Calculated properties

Within DFT-r2SCAN, Mg3ZnO4 (R-3m) is found to have a hydrogenic donor binding energy of 45.7 meV, a donor Bohr radius of 12.6 Å and a static dielectric constant for point-charge screening of 12.4.

Within DFT-r2SCAN, sodium metaborate (R-3c, rhombohedral) is found to have a hydrogenic donor binding energy of 281.71 meV, a donor Bohr radius of 4.3 Å and a static dielectric constant for point-charge screening of 6.8.

Within DFT-r2SCAN, YRbO₂ (R-3m, rhombohedral) is found to have a hydrogenic donor binding energy of 74.68 meV, a donor Bohr radius of 7.1 Å and a static dielectric constant for point-charge screening of 13.8.

Within DFT-r2SCAN, Sn₃BaS₄ (Pm, monoclinic) is found to have a hydrogenic donor binding energy of 11.4 meV, a donor Bohr radius of 24.7 Å and a static dielectric constant for point-charge screening of 23.7.

Sr3Ga2As4 (C2/c) was studied in DFT (LDA), where its hydrogenic donor binding energy equals 12.0 meV, its donor Bohr radius equals 30.4 Å and its static dielectric constant for point-charge screening equals 19.6.

Within DFT-r2SCAN, InSiS₃ (P-31m, trigonal) is found to have a hydrogenic donor binding energy of 40.6 meV, a donor Bohr radius of 18.3 Å and a static dielectric constant for point-charge screening of 9.9.

Within r²SCAN+rVV10, MgNa₂Br₂Cl₂ (Pbam, orthorhombic) is found to have a hydrogenic donor binding energy of 182.3 meV, a donor Bohr radius of 6.8 Å and a static dielectric constant for point-charge screening of 6.3.

Ho2Ti2O7 (Fd-3m) was studied in DFT-r2SCAN, where its hydrogenic donor binding energy equals 0.57 meV and its donor Bohr radius equals 61.4 Å.

Mg₄Te₃Se (P-4m2, tetragonal) was studied in r²SCAN+rVV10, where its hydrogenic donor binding energy equals 72.4 meV, its donor Bohr radius equals 14.0 Å and its static dielectric constant for point-charge screening equals 7.2.

CuAlSeS (Cc) was studied in DFT-r2SCAN, where its hydrogenic donor binding energy equals 39.8 meV, its donor Bohr radius equals 21.5 Å and its static dielectric constant for point-charge screening equals 8.4.

Zn5Se4S (I-4) was studied in r²SCAN+rVV10, where its hydrogenic donor binding energy equals 23.9 meV, its donor Bohr radius equals 32.9 Å and its static dielectric constant for point-charge screening equals 9.1.

Sn₂TiO₆ (P4₂/mnm, tetragonal) was studied in DFT-r2SCAN, where its hydrogenic donor binding energy equals 43.1 meV, its donor Bohr radius equals 7.0 Å and its static dielectric constant for point-charge screening equals 23.3.

Within DFT-r2SCAN, VLi₇As₄ (P4₂/nmc, tetragonal) is found to have a hydrogenic donor binding energy of 133.3 meV, a donor Bohr radius of 4.23 Å and a static dielectric constant for point-charge screening of 13.0.

NaYSe₂O₈ (I-4, tetragonal) was studied in DFT-r2SCAN, where its hydrogenic donor binding energy equals 112.57 meV, its donor Bohr radius equals 6.5 Å and its static dielectric constant for point-charge screening equals 10.4.

La₂Te₂S (Pnma, orthorhombic) was studied in r²SCAN+rVV10, where its hydrogenic donor binding energy equals 25.1 meV, its donor Bohr radius equals 14.0 Å and its static dielectric constant for point-charge screening equals 20.3.

Within r²SCAN+rVV10, BeZn₃Se₄ (I-42m, tetragonal) is found to have a hydrogenic donor binding energy of 28.9 meV, a donor Bohr radius of 27.8 Å and a static dielectric constant for point-charge screening of 8.9.

Within DFT-r2SCAN, NaBaIrH6 (F-43m) is found to have a hydrogenic donor binding energy of 166.57 meV, a donor Bohr radius of 5.3 Å and a static dielectric constant for point-charge screening of 9.3.

Within r²SCAN+rVV10, ScKSe₄ (P4/nbm, tetragonal) is found to have a hydrogenic donor binding energy of 117.7 meV, a donor Bohr radius of 5.5 Å and a static dielectric constant for point-charge screening of 11.2.

Ag2SnSeS2 (Cmc21) was studied in r²SCAN+rVV10, where its hydrogenic donor binding energy equals 9.6 meV, its donor Bohr radius equals 65.0 Å and its static dielectric constant for point-charge screening equals 11.6.

zincblende zinc selenide (F-43m, cubic) was studied in DFT-r2SCAN, where its hydrogenic donor binding energy equals 20.3 meV, its donor Bohr radius equals 37.5 Å and its static dielectric constant for point-charge screening equals 9.5.

kilchoanite (tricalcium disilicate) was studied in DFT-r2SCAN, where its hydrogenic donor binding energy equals 158.0 meV, its donor Bohr radius equals 5.8 Å and its static dielectric constant for point-charge screening equals 8.4.

Zn₈TeSe₇ (F-43m, cubic) was studied in r²SCAN+rVV10, where its hydrogenic donor binding energy equals 19.8 meV, its donor Bohr radius equals 38.0 Å and its static dielectric constant for point-charge screening equals 9.5.

Zn₂HgMgS₄ (I-4, tetragonal) was studied in DFT-r2SCAN, where its hydrogenic donor binding energy equals 30.9 meV, its donor Bohr radius equals 23.4 Å and its static dielectric constant for point-charge screening equals 9.9.

Cd₂MgSe₃ (Cmc2₁, orthorhombic) was studied in DFT-r2SCAN, where its hydrogenic donor binding energy equals 30.9 meV and its donor Bohr radius equals 27.2 Å.